Mg<sub>2</sub>LiAu in Fm-3m, (1,1) superlattice by SevenNet-l3i5 (machine-learned potential) → mean atomic volume 17.9 A^3/atom
Ga2NP in P3m1 by PET-MAD-S 1.6 (machine-learned potential) → mean atomic volume 15.6 A^3/atom
NaAgCl<sub>2</sub> in P4/mmm, (1,1) superlattice by PET-MAD-S 1.6+D3(BJ) (machine-learned potential) → mean atomic volume 21.3 A^3/atom
MgZnCd<sub>2</sub>O<sub>4</sub> in Pmma, (2,2) superlattice by SevenNet-0 (machine-learned potential) → mean atomic volume 12.2 A^3/atom
Sn<sub>3</sub>Ge in P-4m2 by PET-MAD-S 1.6 (machine-learned potential) → mean atomic volume 32.3 A^3/atom
RuNiGeSi in Pm by MACE-MPA-0 (machine-learned potential) → mean atomic volume 13.7 A^3/atom
PdPb<sub>4</sub> in Ccce by DFT (PBE) → mean atomic volume 29.1 A^3/atom
Li<sub>4</sub>BaNaSi<sub>2</sub> in Pmm2, (1,1) superlattice by DFT (PBE) → mean atomic volume 22.9 A^3/atom
Au<sub>3</sub>CuSb<sub>4</sub> in P2/m by PBE+D3(BJ) → mean atomic volume 22.2 A^3/atom
TiVMo<sub>2</sub>N<sub>4</sub> in P-6m2, (1,1) superlattice by PET-OMat-S (machine-learned potential) → mean atomic volume 9.7 A^3/atom
Cs2Na2TeS in P4mm, 1 + 1 superlattice by PET-MAD-S 1.6 (machine-learned potential) → mean atomic volume 34.8 A^3/atom
SbAsS<sub>2</sub>I<sub>2</sub> in Pmc2<sub>1</sub>, (4,4) superlattice by PET-OMat-S+D3(BJ) (machine-learned potential) → mean atomic volume 27.8 A^3/atom
PtAu4 in R-3m by DFT (PBE) → mean atomic volume 17.4 A^3/atom
Ni<sub>2</sub>Pt<sub>2</sub>GeSi<sub>3</sub> in Pm, (2,2) superlattice by DFT (PBEsol) → mean atomic volume 13.7 A^3/atom
VSnSe2S2 in P2/m, 2 + 2 superlattice by PBE+D3(BJ) → mean atomic volume 20.9 A^3/atom
ScNbRuFe in P4mm by SevenNet-l3i5 (machine-learned potential) → mean atomic volume 15.6 A^3/atom